Calculated properties

compound & symmetry & case & method & remark & smallest-magnitude principal component of the indium-115 hyperfine interaction [MHz] & intermediate-magnitude principal value of the ¹¹⁵In hyperfine tensor [MHz] & ¹¹⁵In hyperfine A-tensor eigenvalue with the largest absolute value [MHz] \\
\hline
bixbyite In$_{2}$O$_{3}$ & Ia$\bar{3}$ & N–Mo complex ($\mathrm{N_{O}}$–$\mathrm{Mo_{In}}$), charge +1, spin 1/2, on the In site with 6 O at a mean 2.19 Å, about C1 symmetry, nucleus: In with 5 O at 2.16 to 2.19 Å and 1 N at 2.40 Å, 3.31 Å from the atom with the most spin & hybrid DFT (HSE06) & the isotropic part lacks core polarization & 43.0 & 44.8 & 45.9 \\